Computed values

According to r²SCAN with spin–orbit coupling, GaZnTiSc (space group F-43m, #216) has an orbital moment per Ti atom (M ∥ c) of -0.019 Bohr magnetons. At the r²SCAN level, AlMg2CuSe4 (space group I-42m, #121) (remark: signs depend on the cell's orientation) shows an electronic term of the EO tensor element r63 of -0.14 pm/V and an electronic term of the EO tensor element r41 of -0.15 pm/V. At the HSE level, an interstitial Ag atom in a-O0.6La0.2Al0.2 (remark: this method failed its lab check; a learned potential made the glass) shows a standard deviation of the (+3/+2) trap level above EV among sites of 0.65 eV and a standard deviation of the (+3/+1) trap level above EV among sites of 0.24 eV. According to r²SCAN+U, RuCoF6 (space group R-3, #148) has a Co RMS displacement per axis at 0 K of 0.043 angstrom, a Ru RMS displacement per axis at 0 K of 0.034 angstrom and a F RMS displacement per axis at 0 K of 0.064 angstrom. At the r²SCAN level, AgIrSr2N (space group P4/mmm, #123) shows a Vzz at the Ir nucleus of -53.6 ×10²¹ V/m² and an Ir-site field-gradient asymmetry parameter of 0.00. According to r²SCAN, amorphous Ti0.9Si0.1O2 on monolayer WSe2 (remark: a learned potential made the glass; this method failed its lab check) has a dielectric film density of 2.977 g/cm^3 and an electronic contribution to the insulator's dielectric constant of 4.015. At the r²SCAN with spin–orbit coupling level, Ti2FeNiIr2In2 (space group P-4m2) shows an orbital moment per Fe atom (M ∥ c) of 0.060 Bohr magnetons and a Fe orbital magnetic moment (spin quantization axis along a) of 0.059 Bohr magnetons. According to r²SCAN, PtIr5Hf2 (space group Pbam, #55) has a Vzz at the Pt nucleus of -2.86 ×10²¹ V/m² and a Pt-site field-gradient asymmetry parameter of 0.31.